DFT results

InGaZnO4 in the amorphous state, In atom (neighbours O at 2.06, 2.13, 2.13, 2.24 and 2.33 Å; nearest metal In at 3.22 Å; 2.09 Å from the defect) at an O vacancy (charge +1; the missing O was bonded to 2 In, 1 Ga and 1 Zn; nearest metals In at 1.8 Å, In at 2.1 Å, Ga at 2.1 Å, Zn at 2.7 Å and In at 3.1 Å) | HSE06 on r2SCAN geometries (remark: a learned potential made the glass) | s contribution to the local spin moment in the PAW sphere 0.046 electrons | np↑ − np↓ within the atomic PAW sphere 0.031 electrons | spin-up minus spin-down d occupation in the atom's PAW sphere 0.011 electrons
(101) face of alpha-cristobalite SiO2 with 2.4 O-bound trimethylsilyl groups and 2.4 OH groups per square nanometre, surface C atom (bonded to 3 H, and to O of the adsorbate; 1.5 Å below the adsorbate-free surface's top heavy atom) beside reacted atomic O (turned into CH3O (with CH3 from the slab, on Si)), coverage 0.61 per nm² | r2SCAN on r2SCAN+rVV10 geometries (remark: one of several forms of this termination; other products may be lower) | C Bader charge (ground state) 0.48 e | Bader charge on core-ionised C, counting the hole's positive charge -0.59 e